DFT results

1. cubic TiVRuSn in #216, (110) surface plane, 8.9-Å-thick slab: HSE workfunction 4.31 eV
2. MoSi2-type Au2Al, (100) surface plane, 6.7-Å-thick slab: GGA-PBEsol workfunction 4.54 eV
3. Co3PdNi2 in P3m1, (11-20) surface, 5.1 Å film: GGA-PBEsol workfunction 4.55 eV
4. HfPdZn4 in P4/mmm, (101) surface, 11.5 Å film: DFT-LDA workfunction 4.44 eV
5. cubic Pd2AuZn in #225, (110) surface plane, 11.0-Å-thick slab: r²SCAN workfunction 4.87 eV
6. tetragonal EuCuGa3 in #107, (100) surface plane, 6.3-Å-thick slab: HISS (remark: not the ground state) workfunction 3.98 eV
7. tetragonal MoFe4 in #87, (110) surface plane, 4.5-Å-thick slab: r²SCAN (remark: doubtful) workfunction 3.99 eV
8. Ta2Te3, sheet: v2-sregTM workfunction 4.76 eV
9. tetragonal AgCu2 in #139, (110) surface plane, 9.6-Å-thick slab: BEEF-vdW workfunction 4.53 eV
10. hexagonal InBi in #187, (11-20) surface plane, 5.1-Å-thick slab: r²SCAN+SOC workfunction 3.69 eV
11. cubic RhCoAl2 in #225, (110) surface plane, 4.1-Å-thick slab: HSE workfunction 4.65 eV
12. W3GeSi5, (110) film, about 9 Å thick, with Pt for the outermost Ge: HSE workfunction 4.55 eV
13. monoclinic NbV2Ga2 in #12, (001) surface plane, 9.7-Å-thick slab: r²SCAN workfunction 3.26 eV
14. lacunar spinel V4GaSe8 in #216, (001) surface plane, 15.1-Å-thick slab: GGA-PBEsol workfunction 5.07 eV
15. orthorhombic Sr3Al2SnGe in #44, (100) surface plane, 6.5-Å-thick slab: HSE workfunction 3.15 eV
16. monoclinic TiIrAu in #12, (100) surface plane, 8.7-Å-thick slab: GGA-PBEsol workfunction 4.84 eV